Within r²SCAN, Ti2AuN MAX phase is found to have a ΔHf of -1.2 eV per atom. Within r²SCAN, MgTeO4 (Cmmm) is found to have a ΔHf of -1.8 eV per atom.